crystal & system & theory & remark & O 1s core-level shift (CLS) from the mean O binding energy in the pristine film [eV] \\
\hline
amorphous InGaZnO4 of low density (5.24 g/cm³) & O atom (of a hydroxyl; neighbours Zn at 2.08 Å (which has 4 O), In at 2.21 Å (6 O), In at 2.47 Å (6 O); H at 0.976 Å; 0.98 Å from the defect) at an O vacancy holding two H (charge +2; as one H on metal and a hydroxyl; the missing O was bonded to 1 In, 1 Ga and 1 Zn; nearest metals Ga at 1.6 Å, Zn at 2.0 Å, Zn at 3.0 Å, In at 3.0 Å and In at 3.6 Å) & HSE06 ΔSCF on r2SCAN geometries & a learned potential made the glass; without the cell's charged background, about 0.2 eV higher per unit of positive charge & 1.93 \\